Calculated properties

[HSE12] CsSr₂SbO₅ [No. 71]: median energy of the optical transitions = 11.60 eV
[r2SCAN] LaCuSO [No. 160]: median energy of the optical transitions = 5.868 eV, energy of mixing from LaCuO2 and LaCuS2 in the R-3m structure = 38.62 meV/atom
[MS0] ZrNH [No. 129]: median energy of the optical transitions = 5.747 eV
[r2SCAN] La2BiSbO8 [C2]: median energy of the optical transitions = 8.215 eV, energy of mixing from LaBiO4 and LaSbO4 in the C2/c structure = 6.971 meV/atom
[HSE06] BaTiAs₂O₈ [No. 147]: median energy of the optical transitions = 10.26 eV
[HSE06] Sn4Hg2S3Te3 [Pm]: median energy of the optical transitions = 2.926 eV
[HSE06] ZnSnO₃ [No. 167]: median energy of the optical transitions = 10.75 eV
[r2SCAN] Si₄As₃NO₂ [No. 1]: median energy of the optical transitions = 5.175 eV
[HSE06] Si₂As₂O [No. 36]: median energy of the optical transitions = 5.482 eV
[HSE06] Mg2TeSO8 [P-4m2]: median energy of the optical transitions = 13.06 eV
[HSE06] Cu₂ZnGa₂Se₄S [No. 8]: median energy of the optical transitions = 5.878 eV
[r2SCAN] BaSrLa2Cu2S6 [Amm2]: median energy of the optical transitions = 5.992 eV
[r2SCAN+rVV10] LaBiO₂I₂ [No. 99]: median energy of the optical transitions = 5.785 eV
[HSE06] CdMg₃ZnO₅ [No. 1]: median energy of the optical transitions = 10.13 eV
[ωB97X] Li₄HfTi₃Rh₄Pb₄ [No. 215]: median energy of the optical transitions = 7.652 eV
[r2SCAN+D3(BJ)] CuAgN₂C₂O₂ [No. 2]: median energy of the optical transitions = 5.207 eV
[TASK] MoSSe [Pnnm]: median energy of the optical transitions = 4.336 eV
[r2SCAN] Al₂SeSTe [No. 9]: median energy of the optical transitions = 6.061 eV
[TASK] In₂CrO₆ [No. 121]: median energy of the optical transitions = 5.783 eV
[MS-PBEl] Al₃GaSe₂S₂Te₂ [No. 1]: median energy of the optical transitions = 5.823 eV
[PBEsol] CsRb₂Au₃Sb₂ [No. 12]: median energy of the optical transitions = 2.756 eV
[HSE06] ZnCd₄Se₂S₃ [No. 5]: median energy of the optical transitions = 6.728 eV, energy of mixing from ZnCd4Se5 and ZnCd4S5 in the I-4 structure = 3.769 meV/atom
[mBEEF] Al₃PAs₂ [No. 119]: median energy of the optical transitions = 5.154 eV
[Hartree-Fock] LiAlSnSe₄ [No. 74]: median energy of the optical transitions = 11.49 eV